Crystal & Space group & Theory & Electrical resistivity at 300 K [μΩ-cm] \\
\hline
PtPd2Cu & P4/mmm & PBEsol & 6.0 \\